Al₂Te₅ (I4/m); AFQMC; cohesive energy E_c: 3.092 eV per atom
FrLiHgS₂ (I-4m2), applied [110]–[001] shear of +2.25%; r²SCAN+D3(BJ); low-frequency dielectric constant: 12.6
CaSnP₂O₈ (C2/m); r²SCAN; calculated band-gap energy: 4.36 eV
Ta2SiGe (P2/m); HSE06; polycrystalline transverse sound velocity: 2.811 km s⁻¹; Debye temperature Θ_D from the average sound velocity: 369.1 K
MgZnAl (P-62m); r²SCAN; N(E) within ~0.2 eV of E_F: 0.322 states/eV per atom
HfSiS4 (I41/amd); HSE06; electron band mass: 0.35 m₀
MgMoCl6 (R-3); PBEsol; magnetic moment: 0.25 μB per atom
KF₂ (I4/mmm); vdW-DF3-opt2 (remark: doubtful: the average over energy may be far from the value at the Fermi level itself, and can even change the other way); N(E) within ~0.4 eV of E_F: 0.898 states/eV per atom
InGa₂PAs₂ (Cm); r²SCAN; V/N: 23.6 Å³/atom
MnAlSn (Pnma), (001)-plane biaxial strain: +1.6%, cell clamped out of plane; HSE06; average nearest-neighbor distance: 2.621 Å; shortest Mn–X distance (X in the first shell): 2.600 Å; longest Mn–neighbour distance in the first coordination sphere: 3.311 Å
AlBAs2 (R3m); r²SCAN+D3(BJ); V/N: 18.0 Å³/atom
Ta2Ti2MoP5 (P-6m2); PBEsol; elastic modulus C13: 147.4 GPa; elastic modulus C33: 385.5 GPa; elastic modulus C44: 171.6 GPa; maximum spin magnetic moment on a single atom: 0.204 μ_B; isotropic Poisson ratio (VRH): 0.251; longitudinal sound velocity v_l (polycrystalline): 6.498 km s⁻¹
Y₂SiSe (R-3m); r²SCAN; in-plane ρ_0 × λ (⊥ c): 55.63 10⁻¹⁶ Ω m²; (ρλ)_c: 72.88 10⁻¹⁶ Ω m²
ordered Ca₀.₂₅Sr₀.₇₅S (P4/mmm); LDA; calculated band-gap energy: 2.09 eV
GeBiSe3 (R-3); r²SCAN+rVV10; electron band mass: 0.14 m₀
RbBeCl3 (Cmc21); GW (G₀W₀@HSE06); calculated band-gap energy: 8.37 eV
ordered Na₀.₅Rb₀.₅SrCl₃ (R3); PBEsol (remark: without LO-TO splitting); highest Γ-point phonon frequency: 232 cm⁻¹
BaMg₃SnN₄ (Cm); PET-OMat-S (machine-learned potential); V/N: 15.1 Å³/atom
ZnAgIn (P4/nmm); HSE06 (remark: doubtful: it includes the strain energy of another functional's geometry); heat of formation: 0.00 eV per atom
MgSbO₂F (P2₁/m); r²SCANh; calculated direct band gap: 4.891 eV
NaYAs₂O₇ (C2), [100] axis strained uniaxially by +2%; PBEsol (remark: without LO-TO splitting); highest Γ-point phonon frequency: 887 cm⁻¹
Mg₂ZrCu (I4/mmm); r²SCAN+SOC; N(E) within ~0.2 eV of E_F: 0.452 states/eV per atom
Sc₃InO₆ (P-3m1); PBEsol; low-frequency dielectric constant: 25.3
Er₂SbO₂ (I4/mmm); SevenNet-l3i5 (machine-learned potential); elastic modulus C44: 13.89 GPa; isotropic Poisson ratio (VRH): 0.344; longitudinal sound velocity v_l (polycrystalline): 3.592 km s⁻¹; polycrystalline transverse sound velocity: 1.753 km s⁻¹; Debye temperature Θ_D from the average sound velocity: 218.3 K